Computed values

Calculations on the gas-phase ion-pair formation e⁻ + Zr(SiH3)Cl3 → ZrCl3⁺ + SiH3⁻ + e⁻ with r2SCAN-D4//ωB97X-D3(BJ) (remark: not checked against measurements) yield a thermochemical threshold energy at 0 K of 8.73 eV.
Calculations on electron-induced dipolar dissociation (DD) of an isolated B(CO) molecule into [CO]⁺ and B⁻ with ωB97M-V//ωB97X-D3(BJ) (remark: not checked against measurements) yield a thermochemical threshold energy at 0 K of 14.83 eV.
Calculations on Si(SiH₃)⁻ formation by electron attachment to gas-phase SiH₃SiH with loss of a neutral hydrogen atom with CCSD(T)//ωB97X-D3(BJ) (remark: not checked against measurements) yield a thermochemical threshold energy at 0 K of 1.44 eV.
Calculations on the gas-phase DEA reaction WSF₃ + e⁻ → WF₃ + S⁻ with ωB97M-V//ωB97X-D3(BJ) (remark: not checked against measurements; a ground state's spin is unsure) yield a thermochemical threshold energy at 0 K of 2.70 eV.
With r2SCAN-D4//ωB97X-D3(BJ), we obtain for the gas-phase dissociative ionization e⁻ + HfCp(NMe2) → HfCp + NMe2⁺ + 2 e⁻ (remark: not checked against measurements; a ground state's spin is unsure; the ion is taken intact, though it has a lower isomer) a thermochemical threshold energy at 0 K of 12.37 eV.
Calculations on the gas-phase ion-pair formation e⁻ + GeCl(NMe2)2 → Ge(NMe2)2⁺ + Cl⁻ + e⁻ with B2GP-PLYP-D3(BJ)//ωB97X-D3(BJ) (remark: not checked against measurements) yield a thermochemical threshold energy at 0 K of 6.01 eV.
With ωB97M-V//ωB97X-D3(BJ), we obtain for the gas-phase dissociative ionization e⁻ + Ge(OH)(OiPr) → Ge(OH)⁺ + OiPr + 2 e⁻ (remark: not checked against measurements) a thermochemical threshold energy at 0 K of 10.80 eV.
Calculations on the gas-phase dissociative ionization e⁻ + Ir(PMe3) → Ir + PMe3⁺ + 2 e⁻ with PBE0-D3(BJ)//ωB97X-D3(BJ) (remark: not checked against measurements; includes a large, rough spin-orbit shift) yield a thermochemical threshold energy at 0 K of 10.30 eV.
Calculations on the gas-phase reaction e + Ga(OSiH₃) → Ga⁺ + SiH₃O + 2e with CCSD(T)//ωB97X-D3(BJ) (remark: not checked against measurements) yield a thermochemical threshold energy at 0 K of 11.09 eV.
Calculations on SnF⁻ formation by electron attachment to gas-phase SnOF with loss of a neutral oxygen atom with PBE0-D3(BJ)//ωB97X-D3(BJ) (remark: not checked against measurements) yield a thermochemical threshold energy at 0 K of 2.25 eV.
Calculations on the gas-phase dissociative electron attachment e⁻ + GeMe2(CF3) → GeMe2 + CF3⁻ with ωB97M-V//ωB97X-D3(BJ) (remark: not checked against measurements; a structure keeps a stray imaginary mode) yield a thermochemical threshold energy at 0 K of 0.29 eV.
With r2SCAN-D4//ωB97X-D3(BJ), we obtain for the gas-phase dissociative electron attachment e⁻ + AlH(NMe2)2 → AlH(NMe2)⁻ + NMe2 (remark: not checked against measurements) a thermochemical threshold energy at 0 K of 2.67 eV.